First-principles data

Formula	Symmetry	Case	Theory	Interatomic distance from P to each of its 2 nearest Si among the neighbours of P and of its original site [angstrom]	P–Si stretching force constant for the 2 nearest Si atoms among the neighbors of P and of its initial site [eV/Å²]	P–Si distance for the 3rd nearest Si atom among the neighbors of P and of its initial site [angstrom]	P–Si bond-stretching force constant (3rd closest Si atom among the neighbours of P and of its original site) [eV/Å²]
β-Si3N4	P63/m	P on N's site, 6h N site, charge -2, P relaxed off the site	DFT-r2SCAN	2.11	15.5	2.16	11.7